{"formula": "gaseous CHF2CHF2", "case": "name: 1,1,2,2-tetrafluoroethane", "xc": "binary-encounter-Bethe (BEB) theory on Hartree-Fock orbitals with an ωB97M-V threshold", "remark": "not checked against measurements; its ionization threshold is unsure", "15 eV total electron ionisation (EI) cross-section [Å²]": 0.113, "20 eV total electron ionisation (EI) cross-section [Å²]": 0.601, "30 eV total electron ionisation (EI) cross-section [Å²]": 2.67, "50 eV total electron ionisation (EI) cross-section [Å²]": 5.35, "70 eV total electron ionisation (EI) cross-section [Å²]": 6.58, "100 eV total electron ionisation (EI) cross-section [Å²]": 7.21}
{"formula": "fluorinated monoclinic ZrO2(001), with 7.5 bridging F per nm², after adsorbing 7.5 HF per nm²", "case": "1.07 nm² cell", "xc": "r²SCAN+rVV10", "remark": "a rebuilt layer, which a real surface needn't reach", "mean Bader charge before modification of surface O bonded to 2 H of the added atoms [e]": -1.19, "mean atoms-in-molecules (AIM) Bader charge after the modification for surface O having 2 added H in its coordination shell [e]": -1.23, "initial mean bond distance to back-bonded Zr neighbors, intact bonds, for surface O that takes up 2 added H [angstrom]": 1.968, "average length of the unbroken O–Zr back bonds after surface modification, for surface O atoms with 2 added H attached [angstrom]": 2.325}
{"formula": "HfO2", "sg": "Pca21", "case": "F on O's site, charge 0, spin 1/2, on the O site with 3 Hf at a mean 2.10 Å, about C1 symmetry, nucleus: Hf with 7 O at 2.03 to 2.27 Å, 5.77 Å from the atom with the most spin", "xc": "hybrid DFT (HSE06)", "remark": "hardly checked against measurements for such a metal; this charge is never the stable one; the electron may be partly the host's own; the orbital term is left out, and may be large; the isotropic part lacks core polarization", "¹⁷⁷Hf principal hyperfine coupling constant (smallest in magnitude) [MHz]": 13.4, "intermediate-magnitude principal value of the ¹⁷⁷Hf hyperfine tensor [MHz]": 13.8, "¹⁷⁷Hf HFC principal value Aii (greatest in magnitude) [MHz]": 14.7}
{"formula": "HfNiGe", "sg": "Pnma", "case": "r2SCAN structure, axes b < a < c", "xc": "r²SCAN + spin-orbit coupling", "Fermi velocity averaged over the Fermi surface [×10⁵ m/s]": 2.86}
{"formula": "antipolar orthorhombic (Pbca) Hf0.5Zr0.5O2", "case": "clamped to the polar phase's (111) plane at +2% biaxial strain, in its own lowest orientation, one quasi-random Hf16Zr16O64 cell", "xc": "r²SCAN+rVV10", "effective number of nearest neighbors of Hf": 6.8, "average first-shell bond length of Hf [angstrom]": 2.151, "effective number of nearest neighbors of Zr": 6.8, "average first-shell bond length of Zr [angstrom]": 2.163, "effective number of nearest neighbors of O": 3.4, "average first-shell bond length of O [angstrom]": 2.155}
{"formula": "Si0.5Ge0.5(100)-(2×1), with one H on each dimer atom", "case": "reaction Si-H* + WF6 → Si-WF5* + HF (ligand exchange on a hydrogen-ended surface), 1.22 nm² cell", "xc": "r²SCAN+rVV10", "remark": "one random arrangement of the alloy", "product-state bond length of the newly formed W–Si bond [angstrom]": 2.55}
{"formula": "MoOCl₄ adsorbed on the bare (111) facet of Cu", "case": "associative (non-dissociative) adsorption at 1.14 nm⁻²", "xc": "RPA@PBEsol//r²SCAN+rVV10", "remark": "not checked against measurements; the RPA's k-mesh may be too coarse; at best metastable, as a reacted form is lower in r2SCAN+rVV10", "electronic adsorption energy ΔE_ads, exothermic negative [eV]": -2.84}
{"formula": "aqueous cleavage of the Si-O bond of Si(OSi(OH)3)F2-OSi(OH)3 (a cluster model of SiO2) by water", "case": "model with 3 extra explicit waters, reacting associatively in pure water", "xc": "ωB97M-V/SMD//B3LYP-D4", "remark": "this method missed its lab check", "ΔG‡ at 25 °C (maximum rise in G from the reactants or any prior minimum) [kJ/mol]": 38.6, "log10 of the per-bond transition state theory rate in s⁻¹ at 25 °C in pure H2O": 6.0}